Simulation summary

crystal & symmetry & functional & V/N [Å³ per atom] \\
\hline
Zr4CN3 & R-3m & PET-MAD-S 1.6 (machine-learned potential) & 12 \\